First-principles data

Q: What does HSE06 ΔSCF on r2SCAN+rVV10 geometries give for a C atom (bonded to 3 H and Al; one of 2 alike) of intact adsorbed AlMe2Cl on amorphous SiO₂ surface with F at an areal density of 4.1 atoms/nm² (surface concentration Γ = 0.69 nm⁻²) (remark: its lab check passed, but had no case like this; one small patch, and a learned potential made the glass; the surface is metastable, as it has a lower form; at best metastable, as a reacted form is lower)?
A: The core-level C 1s binding energy (from the vacuum level of the adsorbate-free surface, calibrated to one measured line) is 289.04 eV.

Q: What does transition-state theory on r2SCAN+rVV10 give for one Ne atom in Al₂SiO₅ with an amorphous structure (at one cell's bottleneck, in a ring of 4 Al, 2 Si and 6 O atoms, centred 1.86 Å from the nearest atom of the undisturbed glass, closest contact Ne to O 2.25 Å) (remark: not checked against measurements; a learned potential made the glass; uncertain by an order of magnitude or more; a real film may be far more permeable)?
A: The log10 of the permeability in mol/(m s Pa) (that cell's, dilute gas, 25 °C) is -41.6, the log10 of the permeability in mol/(m s Pa) (that cell's, dilute gas, 200 °C) is -31.4, the log10 of the permeability in mol/(m s Pa) (that cell's, dilute gas, 400 °C) is -26.2 and the log10 of the permeability in mol/(m s Pa) (that cell's, dilute gas, 900 °C) is -21.0.

Q: What does r2SCAN-D4/SMD//B3LYP-D4 give for the H₃PO₄-assisted attack of water on Si(OH)₃-OAl(OH)₂(H₂O) (a cluster representing aluminum silicate) that breaks the Si–O bond in aqueous solution (3 added explicit waters, c(etchant) = 1 mol/L, along the associative path) (remark: this method missed its lab check; the change with temperature is unreliable; the metal has fewer neighbors than in many solids, so may react far more easily than its film; the metal may hold too few waters; forms with a further bridge, which can be much lower, were left out)?
A: The log10 of the Eyring rate per bond in s⁻¹ (80 °C, 1 mol/L of etchant) is 1.2.

Q: What does optB88-vdW//rev-vdW-DF2 give for WO₂Cl₂ adsorbed on (112)-oriented, Si-terminated tetragonal WSi₂ after prior adsorption of 18.5 W atoms/nm² (cell cross-section 1.24 nm^2) (remark: the same calculation in rev-vdW-DF2 missed its lab check on clean surfaces; the surface itself rearranges; an adsorbed state may be short-lived; it may split as it lands; the layer is metastable)?
A: The adsorption energy (negative if bound) is -7.83 eV.

Task: estimate the r2SCAN ΔSCF on r2SCAN+rVV10 geometries result for an N atom (bonded to 2 N, and to Hf of the surface) of intact adsorbed benzotriazole on clean monoclinic HfO₂(1̄11) surface (surface concentration Γ = 0.76 nm⁻²) (remark: not checked against measurements; at best metastable, as a reacted form is lower).
Answer: initial-state part of the N 1s shift (relative to N bonded to 2 N in gaseous benzotriazole) 2.38 eV

Q: What does RPBE ΔSCF on r2SCAN+rVV10 geometries give for a C atom (bonded to 3 H and N) of intact adsorbed MeNH2 on Ir(111) with a quarter monolayer of O adsorbed at fcc hollows in a (2×2) pattern (surface concentration Γ = 0.98 nm⁻²) (remark: its lab check passed, but had no case like this)?
A: The core-level C 1s binding energy (from the Fermi level, calibrated to one measured line) is 285.57 eV.

Task: estimate the DFT-r2SCAN result for GaAs:Sc (F-43m, [Sc] = 1.4×10²¹ cm⁻³, 6.25% of the Ga sublattice) (periodic charge-neutral doping, pristine r2SCAN lattice constants, SOC not included) (remark: not checked against measurements).
Answer: energy of the conduction valley at L relative to the band edge (undoped host) 0.411 eV and change on doping in the energy of the conduction valley at L relative to the band edge -0.090 eV

Task: estimate the rev-vdW-DF2//r2SCAN+rVV10 result for the etch step HCl(g) → Cl (on 2 La) + H (on 1 OH) (HCl splitting its H-Cl bond, starting over La and O) on hydroxylated hexagonal La2O3(0001), with 10.0 OH per nm² (supercell cross-section 1.20 nm²) (remark: not checked against measurements; other bonds change too; the surface has many forms, and lower ones may exist; the surface is metastable, as it has a lower form).
Answer: energy of the same dissociation (from the separated reactants to its lowest product found, which may be bonded otherwise than in the equation) -2.04 eV

Task: estimate the r2SCAN+rVV10 result for the etch step (*C)2(*CH)CH + H2O(g) → (*C)2CH(OH) + *CH2 (H2O breaking the C-C dimer bond) on C(100)-(2×1):H diamond with one H per dimer C (supercell cross-section 1.01 nm²).
Answer: change in the cell's outward dipole (with the products adsorbed, from the surface before the step) 0.01 e Å

Task: estimate the HISS result for a Ge vacancy near the heterointerface of Si₀.₅Ge₀.₅ coherently grown on Si(001) (2.1 Å inside the Si₀.₅Ge₀.₅ layer from interface no. 1, 4-fold Si coordination) (remark: one site in one model; shallow levels aren't counted; a nearby site is lower; a lower state of another sort isn't counted).
Answer: stable charge with the Fermi level at the VBM of Si0.5Ge0.5 0.00 e and stable charge with the Fermi level at the CBM of Si0.5Ge0.5 -2 e

Task: estimate the rev-vdW-DF2//r2SCAN+rVV10 result for the reaction SiH2Cl2(g) + NH2* → NH(SiH2Cl)* + HCl(g) (exchange with a surface group; the two bonds swap partners) at a surface In atom on otherwise H-terminated InN(0001) (three out of four top-layer atoms carry H, as does an In next to the site, 1.30 nm² simulation cell) (remark: not checked against measurements; the surface rearranged as it relaxed).
Answer: adsorption energy before reaction (negative if bound) -0.55 eV, reaction energy (from the separated reactants to the separated products) 0.08 eV, reaction energy (from the separated reactants to the adsorbed products, before desorption) -0.08 eV and desorption energy of the gaseous product 0.16 eV

Q: What does DFT-r2SCAN give for a Ga vacancy near the Al₂O₃/In₀.₅Ga₀.₅As(001) (As-terminated) interface (In₀.₅Ga₀.₅As side of interface 2, 2.4 Å in, lower (001) face of In₀.₅Ga₀.₅As with As termination against Al₂O₃, 4 As first neighbours) (remark: one site in one model; shallow levels aren't counted; the defect moves or rebonds away from this site)?
A: The stable charge across the gap of In0.5Ga0.5As is 1 e.

Q: What does DFT-r2SCAN give for an O atom (bonded to 2 In and 1 Ga; 2.52 Å from the defect) at interstitial H (charge -1; as a hydroxyl; nearest metals Ga at 2.3 Å, In at 2.4 Å, Ga at 2.6 Å, In at 2.6 Å and In at 3.4 Å) in a-InGaO (In:Ga = 3:1) (remark: not checked against measurements; a learned potential made the glass; it may ionize in a larger cell; metals trap two of the electrons, and in HSE06 such forms are almost never as stable as charge +1; without the cell's charged background, about 0.2 eV higher per unit of positive charge; with the core hole its sign may differ)?
A: The initial-state O 1s binding-energy shift (relative to its element's mean in the defect-free film) is -0.17 eV and the initial-state O 1s binding-energy shift (relative to the same atom without the defect) is 0.26 eV.

Task: estimate the PBE0-D3(BJ)//ωB97X-D3(BJ) result for the gas-phase reaction YCl₃ + N₂H₄ → Y(NH₂NH)Cl₂ + HCl (remark: the same calculation in ωB97M-V missed its lab check on transition metals' reaction enthalpies).
Answer: reaction enthalpy at 298 K 47.5 kJ/mol

Task: estimate the rev-vdW-DF2 result for atomic H adsorbed on Al-terminated RuAl(100) precovered with 2.5 acac per nm² (1.61 nm² cell, acac: acetylacetonate).
Answer: net Bader charge on the adsorbate -0.75 e, work function change on adsorption 0.10 eV and highest harmonic wavenumber of the adsorbate 1630 cm-1

Q: What does RPBE on rescaled rev-vdW-DF2 geometries give for Si/Ti-terminated C54-TiSi₂(131) with one Ti atom at 2.8 Å depth replaced by Br (unit cell with a < b < c, Br leaves the site during geometry optimization) (remark: the same calculation in rev-vdW-DF2 missed its lab check on pure metals; a host atom moved far off its site; metastable, as a structure with a displaced host atom lies over 1 eV lower)?
A: The substitution energy (Br taken from gaseous HBr minus ½ H2, Ti returned to solid Ti) is 5.69 eV.

Q: What does DFT-r2SCAN give for an O atom (bonded to 2 In and 2 Ga; to 1 In and 2 Ga without the defect; 3.02 Å from the defect) at an O vacancy (charge +2; the missing O was bonded to 1 In and 2 Ga; nearest metals Ga at 1.9 Å, Ga at 2.3 Å, In at 2.5 Å, In at 3.0 Å and Ga at 3.2 Å) in amorphous oxide with a metal composition of In:Ga:Zn = 2:3:1 (remark: not checked against measurements; a learned potential made the glass; without the cell's charged background, about 0.2 eV higher per unit of positive charge; with the core hole its sign may differ)?
A: The initial-state O 1s binding-energy shift (relative to its element's mean in the defect-free film) is 0.74 eV and the initial-state O 1s binding-energy shift (relative to the same atom without the defect) is 0.37 eV.

Q: What does DFT-PBEsol give for the band of the antisymmetric C-H stretch of CH3 bonded to Ge (2 modes per cell) at the reacting site before the step CH3* + H* → CH4(g) (at two bonded surface atoms (Ge-CH3 and Ge-H)) on otherwise hydrogen-covered silicon (110) face (supercell cross-section 1.3 nm²)?
A: The harmonic wavenumber (intensity-weighted mean) is 3066 cm-1.

Task: estimate the r2SCAN+rVV10//rev-vdW-DF2 result for the reaction Rh(C2H4)2(Cp)* → Rh(C2H4)(Cp)* + C2H4* on Rh(111) precovered with 7.6 CO per nm² (cell cross-section 1.57 nm^2) (remark: the same calculation in rev-vdW-DF2 missed its lab check on clean surfaces' barriers; the slab's lower magnetic state isn't used).
Answer: activation barrier from the adsorbed reactant 2.28 eV and energy of the transition state less that on the clean surface, both relative to the gas -0.15 eV

Task: estimate the RPBE result for an O vacancy near the interface of SiO₂ on a Si₀.₅Ge₀.₅(001) layer strained to the Si lattice (2.0 Å into the amorphous SiO2 from interface 1, total charge 0, reaction: Si-Si + HF → Si-F + H-Si) (remark: one path at one site in one model; an end point may not be fully relaxed; not checked against measurements).
Answer: energy of the initial state relative to the neutral site alone and HF in the gas 0.39 eV

Q: What does DFT-HSE06 give for the Na(Al) defect in ordered Sc₀.₁₂₅Al₀.₈₇₅N (space group Cm, #8) (ordered compound, not a random alloy, Wyckoff site 2a, 4 × N at d_avg = 1.91 Å) (remark: this charge state isn't settled)?
A: The distance from the Na atom to its nearest neighbour, N (charge +1) is 2.24 Å, the displacement of the Na atom from the lattice site (charge +1) is 0.12 Å, the distance from the Na atom to its nearest neighbour, N (charge 0) is 2.17 Å and the displacement of the Na atom from the lattice site (charge 0) is 0.13 Å.

Task: estimate the r2SCAN ΔSCF result for Si on B's site next to a vacancy of B in h-BN (space group P63/mmc) (at the measured lattice, charge 0, atom: Si with 3 N at 1.78 to 1.85 Å and 1 B at 2.00 Å, part of the defect) (remark: such values missed their lab check; the frozen core may make Si's shifts 10 to 20% too large).
Answer: core-level Si 2p binding-energy shift (relative to Si on B's site at charge +1) -2.02 eV, initial-state part of the Si 2p shift (relative to Si on B's site at charge +1) -1.41 eV and final-state (screening) part of the Si 2p shift (relative to Si on B's site at charge +1) -0.61 eV

Task: estimate the r2SCAN+rVV10 result for Se-site-doped 2H-MoSe₂ (P63/mmc) with an atomic ratio I/(Se + I) of 2.08% (6.7×10²⁰ cm⁻³) (bulk layered material, dopants in the neutral charge state, periodically repeated, pristine-host r2SCAN+rVV10 cell parameters, 3m point symmetry at the dopant site) (remark: not checked against measurements).
Answer: mean nearest-neighbor distance of I 2.754 Å, displacement of I from the lattice site 0.27 Å and mean nearest-neighbor distance of the replaced atom in the undoped host 2.530 Å

Task: estimate the DFT (LDA) result for zinc blende ZnO with Co on 4.17% of the cation sites (stress-free, one quasi-random Zn46Co2O48 cell) (remark: not checked against measurements).
Answer: lattice constant a 4.489 Å